H-passivated Si(110) (one H per top Si atom) in which 7.2 H/nm² have been swapped for Br, removal of one surface atom as SiBr2(g), cell area 1.25 nm² by r²SCAN+rVV10 (remark: not checked against measurements; a rebuilt layer, which a real surface needn't reach; an upper bound) → removal energy (at the easiest site found, with any ligands taken from the surface) 4.62 eV
ZnNi₃La₃ (space group Cmcm), r²SCAN geometry, a < b < c setting by LAK → ballistic conductance per area (across the (001) plane) 0.317 ×10¹⁵ S/m², ballistic conductance per area (across the (100) plane) 0.441 ×10¹⁵ S/m², ballistic conductance per area (across the (010) plane) 0.287 ×10¹⁵ S/m², ballistic conductance per area (across the (110) plane) 0.424 ×10¹⁵ S/m², ballistic conductance per area (across the (101) plane) 0.436 ×10¹⁵ S/m², ballistic conductance per area (across the (011) plane) 0.315 ×10¹⁵ S/m²